formula & symmetry & case & functional & remark & result \\
\hline
Gd4 I5 Si1 & C2/m, monoclinic & - & r2SCAN & - & bulk modulus B_0 25 GPa \\
Ba3 O8 Sb2(01-15) surface & R-3m, rhombohedral & - & the study of adsorption in HSE06 (starting from r²SCAN's structures) & - & E_ad of H using HSE06 -0.17 eV \\
K2 Te4 Zn3 & Ibam, orthorhombic & - & an optimally tuned hybrid (PBE-based, with a spin-orbit correction) & - & min. direct gap minus E_g (optimally tuned hybrid DFT) 0.00 eV \\
Ca1 Cu3 Pd2(11-21) surface & P6/mmm, hexagonal & - & RPBE & on (11−21), C next to Cu and Pd, O to Ca and Cu & RPBE activation energy for CO2* dissociation 0.27 eV; DFT-RPBE energy of side-by-side CO2 dissociation products -0.29 eV \\
NbMnB3 & Cmcm & - & PBEsol & - & modulus of rigidity (G) 229 GPa; E 547 GPa \\
Ag3VS4 & P-43m & - & HSE06 & - & computed energy band gap 1.76 eV \\
Hg1 K2 Sn1 Te4(100) surface & I-42m, tetragonal & - & r²SCAN+rVV10 & - & valence band maximum below the vacuum level 5.51 eV \\
C16 Zr2Ni & I4/mcm & (310) surface, no spin & r²SCAN+rVV10 & - & vacuum work function 3.80 eV \\
MoTeSe & Pnma & - & r²SCAN+rVV10 & - & net magnetization 0.00 μB/atom \\
Hf1 Se4 Ta1 & C2/m, monoclinic & - & r²SCAN+D4 & - & E_exf per unit area 16.2 meV/Å²; exfoliation energy without dispersion correction 5.06 meV/Å² \\
La2 O10 Te2 W1 & C2/c, monoclinic & - & r²SCAN+rVV10 & - & cell volume per atom 14.5 Å3/atom \\
Pd3 Pr1 Zn2 & P6/mmm, hexagonal & - & r2SCAN & - & modulus of rigidity (G) 53 GPa; E 139 GPa \\